Computed values

interface-adjacent H interstitial in the Al2O3/In0.5Ga0.5As(110) heterostructure, 6.0 Å into the amorphous Al2O3 from interface 2, the lower (110) face of In0.5Ga0.5As against Al2O3, bonded to 1 O at charge +1, bonded to 2 Al at charge -1 by HSE06 (remark: one site in one model; shallow levels aren't counted; includes a wider rearrangement of the stack; its depth differs with its charge) -> stable charge state at the VBM of In0.5Ga0.5As 1 e, charge state with the lowest formation energy for EF at the CBM of In0.5Ga0.5As -1 e